First-principles data

At the transition-state theory on rev-vdW-DF2//r²SCAN+rVV10 level, the etch step (*Si)2SiCl2 → the surface without it + SiCl2(g) (SiCl2 leaving; once the site has reacted with 1 HCl) on Si(100) 2×1 with both atoms of every dimer bearing one Cl (surface area of 1.18 nm² per cell) (remark: r2SCAN+rVV10 missed its lab check on barriers; includes the strain of a crowded layer; the products lie above the transition state) shows a lg(k/s⁻¹) for passage over the barrier at 25 °C of -20.0, a lg(k/s⁻¹) for passage over the barrier at 250 °C of -5.6 and a lg(k/s⁻¹) for passage over the barrier at 600 °C of 2.2. According to transition-state theory on r²SCAN+rVV10, the reaction O-H* + SiMe3(NEt2) → O-SiMe2(NEt2)* + CH4 (first ligand exchange) on a-SiO₂ with 4.1 OH/nm² (A = 1.45 nm² per surface cell) (remark: this method missed its lab check on barriers; one patch of a glass that a learned potential made) has a log k (base 10, s⁻¹) referenced to the adsorbed state, T = 100 °C of -6.6, a log k (base 10, s⁻¹) referenced to the adsorbed state, T = 200 °C of -2.5, a log k (base 10, s⁻¹) referenced to the adsorbed state, T = 300 °C of 0.1 and a log k (base 10, s⁻¹) referenced to the adsorbed state, T = 400 °C of 2.0.